crystal & space group & theory & result \\
\hline
Li2NiCoO4 & P-1 & r2SCAN+U & density 4.97 g/cm3; energy above the convex hull of competing phases 7 meV/atom \\
K2Ti2O5 & C2/m & r2SCAN+rVV10 & density 3.05 g/cm3; energy above the convex hull of competing phases 12 meV/atom; cohesion energy 5.83 eV atom⁻¹ \\
trigonal CdNi4Mn7F24 & P312 & r2SCAN+U & density 4.42 g/cm3; energy above the convex hull of competing phases 29 meV/atom \\
orthorhombic BaSiOS2 & Ama2 & r2SCAN+rVV10 & density 3.46 g/cm3; cohesion energy 5.41 eV atom⁻¹ \\
L12 Fe3Ge & - & r2SCAN meta-GGA & density 8.11 g/cm3; cohesion energy 4.54 eV atom⁻¹; total density of states (TDOS) at E_F 0.347 per eV per atom \\
rhombohedral BaSn4Te5 & R-3m & r2SCAN meta-GGA & density 5.99 g/cm3; cohesion energy 3.24 eV atom⁻¹ \\
orthorhombic LuCu2 & Imma & DFT (PBE) & density 9.76 g/cm3; energy above the convex hull of competing phases -38 meV/atom; cohesion energy 4.01 eV atom⁻¹; total density of states (TDOS) at E_F 0.53 per eV per atom \\
cubic Na2In3 & P4132 & r2SCAN meta-GGA & density 4.48 g/cm3; cohesion energy 2.02 eV atom⁻¹; total density of states (TDOS) at E_F 0.28 per eV per atom \\
MgMn2Co & P4/mmm & DFT (PBE) & density 5.94 g/cm3; energy above the convex hull of competing phases 278 meV/atom; cohesion energy 3.33 eV atom⁻¹; total density of states (TDOS) at E_F 0.60 per eV per atom \\
rhombohedral PtGeBr6 & R-3 & r2SCAN+rVV10 & density 5.09 g/cm3; energy above the convex hull of competing phases 136 meV/atom; cohesion energy 2.75 eV atom⁻¹ \\
orthorhombic Ba2FeO3 & Immm & r2SCAN+U & density 5.96 g/cm3; energy above the convex hull of competing phases 13 meV/atom \\
Cr3O5 & C2/m & r2SCAN+U & density 4.57 g/cm3; energy above the convex hull of competing phases 121 meV/atom; total density of states (TDOS) at E_F 0.40 per eV per atom \\